| Compound | Case | Functional | Remark | Result |
|---|---|---|---|---|
| O at a subsurface interstitial site of the Si/Ti-terminated Ti5Si3(0001) surface | O: 2.1 at./nm², strongest-binding site 2.15–4.3 Å deep | rev-vdW-DF2 | - | lowest of the three O normal-mode frequencies in a rigid host 386 cm-1; vibrational wavenumber of O in the frozen host (intermediate mode of three) 399 cm-1; vibrational wavenumber of O in the frozen host (highest of its three modes) 400 cm-1 |
| excess oxygen atom in a-W4N | single cell, lowest-energy site, W neighbors at 2.07, 2.11, 2.11 and 2.23 Å | DFT-r2SCAN | a most stable site has a host atom moved to another place, and a lower one may have been missed; a learned potential made the glass | lowest of the three normal-mode frequencies of oxygen in a rigid host 452 cm-1; frequency of the second-lowest of the three oxygen vibrational modes with the host held fixed 487 cm-1; vibrational frequency ν_max of O (highest of 3 modes, fixed host) 507 cm-1 |
| excess oxygen atom in a-Mo2C | single cell, lowest-energy site, Mo neighbors at 2.05, 2.06, 2.10 and 2.11 Å | DFT-r2SCAN | a most stable site has a host atom moved to another place, and a lower one may have been missed; a learned potential made the glass | lowest of the three normal-mode frequencies of oxygen in a rigid host 400 cm-1; frequency of the second-lowest of the three oxygen vibrational modes with the host held fixed 418 cm-1; vibrational frequency ν_max of O (highest of 3 modes, fixed host) 581 cm-1 |
| the transition state for diffusion of O into the Si-terminated tetragonal WSi2(112) surface | the most weakly bound atom of an adsorbed layer of 4.8 O atoms/nm² (4 per cell), with the others left on the surface, between its most stable site on the surface and that up to 2.15 Å deep | rev-vdW-DF2 | rough, as the saddle is mainly a motion of other atoms; the saddle leads to a state with another adatom moved | lower of the two O vibrational frequencies perpendicular to the path (host atoms fixed) 361 cm-1; O local vibrational mode (LVM) frequency, higher of two normal to the migration path, host frozen 642 cm-1 |